| formula | symmetry | case | method | result |
|---|---|---|---|---|
| LuS | - | (001)-cut slab, ~11 Å thick | DFT (LDA) | density of states within about 0.2 eV of the Fermi level 0.497 states/eV per atom |
| 4H-SiC | P63mc | (10-10) surface, 8.0 Å film, hydrogen-capped | DFT-PBEsol | ionization energy 5.0 eV |
| SbP | Aem2, orthorhombic | two-dimensional crystal, 2L | DFT (LDA) | theoretical band gap 0.0 eV |
| SnSiO4 | C2221 | - | DFT-PBEsol | static dielectric constant 5 |